First-principles data

crystal; space group; system; method; remark; result
Bi2SeCl; R-3m; -; r2SCAN+rVV10; -; bulk modulus 26 GPa
Ra2Ba2O7; Pmma; (401) slab; band alignment in G0W0 (on r2SCAN's bands); the crystal distorts in a learned potential; "G₀W₀ ionization energy (IE) of the lowest-energy facet 4.87 eV; depth of the G0W0 quasiparticle conduction band edge below the vacuum level 0.28 eV"